Calculated properties

Within DFT-PBE, a sheet of Cu2Te4BrCl is found to have an E$_{mix}$ (reference: CuTe$_2$Cl and CuTe$_2$Br sheets of the same type) of 0.116 meV per atom.